DFT results

[r2SCAN+rVV10] HfF4(100), reaction Hf(NMe2)4* → Hf vacancy + Hf(NMe2)4(g) at a top Hf atom (originally bonded to 6 F), 1.52 nm² cell (remark: not checked against measurements): energy to desorb the etch product = 3.73 eV
[HSE06-D3(BJ)//r2SCAN+rVV10] bare bixbyite Y2O3(111), reaction Y(HCOO)3* + 3 H* (on O) → Y vacancy holding 3 H + Y(HCOO)3(g) at a top Y atom (originally bonded to 5 O), 1.94 nm² cell (remark: not checked against measurements; a state may be metastable): energy to desorb the etch product = 5.96 eV
[RPBE//r2SCAN+rVV10] NiCl2(10-14) with an extra NiCl2 formula unit, reaction Ni(CO)2* + 2 Cl* → NiCl2(CO)2(g) at the added Ni atom (originally bonded to 4 Cl), 1.44 nm² cell (remark: not checked against measurements; its electronic state is in doubt): energy to desorb the etch product = -0.12 eV
[HSE06-D3(BJ)//r2SCAN+rVV10] SrF2(111), reaction Sr(C2H5)* + F* → Sr vacancy + SrF(C2H5)(g) at a top Sr atom (originally bonded to 7 F), 1.29 nm² cell (remark: not checked against measurements): energy to desorb the etch product = 6.30 eV
[ωB97M-V//r2SCAN+rVV10] amorphous Al2O3 with 7.2 F/nm², reaction AlH3* → Al vacancy + AlH3(g) at a top Al atom (originally bonded to 2 O and 2 F), 1.11 nm² cell (remark: not checked against measurements; a state may be metastable; one patch of a glass that a learned potential made; the surface is metastable, as it has a lower form): energy to desorb the etch product = 1.85 eV
[RPBE//r2SCAN+rVV10] LaF3(0001) facet, reaction La(acac)3* → La vacancy + La(acac)3(g) at a top La atom (originally bonded to 9 F), 1.33 nm² cell (remark: not checked against measurements; a state may be metastable): energy to desorb the etch product = -0.85 eV
[r2SCAN+rVV10] surface-fluorinated monoclinic HfO2(-111) (F coverage: 18.3 atoms/nm²), reaction Hf(acac)2* + 2 F* → Hf vacancy + HfF2(acac)2(g) at a top Hf atom (originally bonded to already come out onto the surface, 6.3 Å from its site, and has 6 F), in a rebuilt form of the surface, 1.31 nm² cell (remark: not checked against measurements; the surface has many rebuilt forms, and lower ones may exist; the surface is metastable, as it has a lower form): energy to desorb the etch product = 4.11 eV
[rev-vdW-DF2//r2SCAN+rVV10] bare β-Ga2O3(010), reaction Ga(hfac)3* + 3 H* (on O) → Ga vacancy holding 3 H + Ga(hfac)3(g) at a top Ga atom (originally bonded to 3 O), 1.37 nm² cell (remark: not checked against measurements; crowded by its periodic images; the surface is metastable, as it has a lower form): energy to desorb the etch product = 2.82 eV